Simulation summary

At the r2SCAN+rVV10 shifted to the HSE06 gap level, InRbO (C2/m) shows a calculated E_onset − Eg of 0.67 eV, a direct optical absorption onset E_onset at 10 μm⁻¹ of 2.38 eV, a linear absorption coefficient (direct transitions, 589 nm) of 3.5 per μm and an ideal solar conversion efficiency of a 0.5 micron thick PV cell without phonon-assisted absorption of 14.5 %.

According to r2SCAN+rVV10, Cu₂Ba₂Te₂S (C2/m) has an average Bader volume of Ba of 27.2 Å³, an average Bader volume of Cu of 15.1 Å³, an average Bader volume of Te of 39.6 Å³ and an average Bader volume of S of 26.6 Å³.

According to r²SCAN, Ag₆HfSc (Pmm2) has a magnitude of the Hf quadrupole coupling constant of 543 MHz and a position of the highest-frequency peak in the hafnium NQR spectrum of 111 MHz.

According to r2SCAN+rVV10, Cs2NaNdBr6 (Fm-3m) (remark: 4f levels left out) has an energy above hull (E_hull) of 9 meV/atom and a ρ_calc of 4.12 g/cm3.

At the HSE level, MnTl₂K₂O₆ (C2/m) shows a calculated energy gap of 2.58 eV.

At the r²SCAN level, CeAsO₄Cl (C2/m) shows an electric field gradient Vzz at Cl of -4.96 ×10²¹ V/m², an electric field gradient asymmetry η at the chlorine nucleus of 0.88, a magnitude of the Cl quadrupole coupling constant of 9.81 MHz and a position of the highest-frequency peak in the chlorine NQR spectrum of 5.50 MHz.

At the r²SCAN level, RuCaGe₃ (P6₃/mmc) shows a NN Ru–Ge separation of 2.50 angstrom and a NN Ca–Ge separation of 3.04 angstrom.

According to r²SCAN, Au₁₅Ag₂Ca₂ (R-3m) has a partial DOS of Ca 3d states at EF per eV and Ca atom of 0.20, a partial DOS of Ag 4d states at EF per eV and Ag atom of 0.022 and a partial DOS of Au 5d states at EF per eV and Au atom of 0.070.

According to r²SCAN, Rh₆NbHf (P4/mmm) has a partial DOS of Hf 5d states at EF per eV and Hf atom of 0.29, a partial DOS of Nb 4d states at EF per eV and Nb atom of 0.35 and a partial DOS of Rh 4d states at EF per eV and Rh atom of 0.53.

According to r²SCAN, Nb₄SnBa₆O₁₈ (R-3m) has a K/μ of 1.92, a longitudinal wave speed cL of 5.80 km s⁻¹, a transverse sound velocity of 3.22 km s⁻¹, a mean acoustic wave velocity of 3.59 km s⁻¹, a Debye temperature θD of 439 K and a minimum lattice thermal conductivity κ_min of 1.2 W/mK.

According to r2SCAN shifted to the HSE06 gap, Ca5Mo2N7 (P-1) has a calculated E_onset − Eg of 0.12 eV, a direct optical absorption onset E_onset at 10 μm⁻¹ of 3.71 eV, a linear absorption coefficient (direct transitions, 589 nm) of 0.00 per μm and an ideal solar conversion efficiency of a 0.5 micron thick PV cell without phonon-assisted absorption of 14.4 %.

At the r²SCAN level, NiHf₆Sb₂ (P-62m) shows a reflectivity for light of wavelength 450 nm of 47 %, a reflectivity for light of wavelength 550 nm of 49 %, a reflectivity for light of wavelength 633 nm of 53 % and a reflectivity for light of wavelength 650 nm of 55 %.

At the r2SCAN+U level, W₂CrNaO₈ (P2/c) shows a chromium 3d occupation number per atom of 4.0, an occupied Cr 3d band center relative to the valence band maximum of -2.11 eV, a tungsten 5d occupation number per atom of 3.0, an occupied W 5d band center relative to the valence band maximum of -4.73 eV, an oxygen 2p occupation number per atom of 4.9 and an occupied O 2p band center relative to the valence band maximum of -3.18 eV.

According to r²SCAN, Zn2SnTa2O8 (C2/c) has a zinc 3d occupation number per atom of 9.9, an occupied Zn 3d band center relative to the valence band maximum of -5.78 eV, a tin 5s occupation number per atom of 1.8, an occupied Sn 5s band center relative to the valence band maximum of -3.60 eV, a tin 5p occupation number per atom of 0.9 and an occupied Sn 5p band center relative to the valence band maximum of -4.53 eV.

At the r2SCAN+rVV10 level, C17H10ClN3O2 (P-1) shows an energy above hull (E_hull) of 322 meV/atom, a crystal binding energy relative to isolated atoms of 5.38 eV atom⁻¹ and a ρ_calc of 1.66 g/cm3.

At the r²SCAN level, Cu₂Pt₈Hf (C2/m) shows an imaginary part of the interband dielectric function at 0.5 eV of 109, an imaginary part of the interband dielectric function at 0.75 eV of 72, an imaginary part of the interband dielectric function at 1 eV of 62, an imaginary part of the interband dielectric function at 1.25 eV of 57, an imaginary part of the interband dielectric function at 1.5 eV of 46 and an imaginary part of the interband dielectric function at 2 eV of 25.